First-principles data

DFT-PBEsol gives copper silver sulfide (AgCuS) (space group P4/nmm, #129) (under biaxial strain of +3.6% in the (100) plane) a unit cell dimension c of 6.221 angstrom, a theoretical density of 7.206 g/cm3, a mean nearest-neighbour distance of 2.460 angstrom, a shortest Ag–neighbor distance in the first coordination shell of 2.610 angstrom, a first-shell Ag bond distance (max.) of 2.975 angstrom and a strain along the (100) plane normal of -4.699 %. In the lab, unstrained AgCuS (stromeyerite, Cmcm) shows a density of 6.33 g/cm³ (calculated from X-ray cell).
r2SCAN+rVV10 predicts that a sheet of HfSSe (remark: doubtful) has an electron affinity χ of 5.02 eV.
rSCAN gives a nanosheet of CrPSe4 a maximum spin magnetic moment on a single atom of 3.025 μB.
PET-OMat-S (machine-learned potential) predicts that NbSiC2 (space group P63mc, #186) has a wavenumber of the lowest-lying optical phonon at the Brillouin zone centre (negative if imaginary) of 66.31 cm⁻¹.
optB86b-vdW predicts that GeSb2S4 (space group R-3m, #166) has a density of electronic states g(E) within roughly 0.2 eV on either side of the Fermi level of 0.407 states/eV per atom.
HSE06@PBE gives Li3NaH8N4 (space group I-4, #82) a computed energy band gap of 4.13 eV.
RPBE predicts that Ga3In4BN8 (space group Pm, #6) has a directional harmonic mean hole mass ⟨1/mh*⟩⁻¹ of 0.164 m_e.
SevenNet-0 (machine-learned potential) gives SnSiO4 (space group P-3m1, #164) a mean atomic volume of 22.5 A^3/atom.
DFT-PBE predicts that a sheet of HfSn2S4Se2 (-2.4% biaxial strain in its plane) (remark: doubtful) has an electron affinity χ of 5.57 eV.
DFT-PBEsol predicts that PbCdS2 (lead cadmium sulfide) (space group I4/mcm, #140) (under an applied pressure of 3 GPa) has a computed energy band gap of 0.00 eV.
RPBE gives divanadium pentoxide (V2O5) (space group I4/mmm, #139) (remark: doubtful: it includes the strain energy of another functional's geometry) a ΔEf of -1.89 eV/atom. Experiment gives V2O5 (orthorhombic, Pmmn) a formation enthalpy of -1551 kJ/mol (298 K).
DFT-PBEsol predicts that Fe2CS (space group Pmc21, #26) has a density of electronic states g(E) within roughly 0.2 eV on either side of the Fermi level of 0.501 states/eV per atom, a spin polarization P close to the Fermi level of -4.60 % and a maximum spin magnetic moment on a single atom of 0.368 μB.
DFT-PBE gives BaTi3O6 (barium titanium oxide) (space group P4/mmm, #123) an a of 3.968 angstrom, a unit cell dimension c of 7.720 angstrom, a theoretical density of 5.149 g/cm3, a mean nearest-neighbour distance of 2.089 angstrom, a shortest Ba–neighbor distance in the first coordination shell of 2.806 angstrom and a first-shell Ba bond distance (max.) of 2.924 angstrom.
DFT (LDA) predicts that intermetallic HfZrV2W2 (space group Pmma, #51) has a density of electronic states g(E) within roughly 0.4 eV on either side of the Fermi level of 0.994 states/eV per atom.
SCAN predicts that Li2ZnSnS4 (lithium zinc tin sulfide) (space group I-42m, #121) (remark: doubtful: it includes the strain energy of another functional's geometry) has a total energy with respect to the I-4 structure of 9.86 meV atom⁻¹.
DFT-r2SCAN gives SnBaP2O8 (space group C2/m, #12) an electron band mass of 0.63 m_e.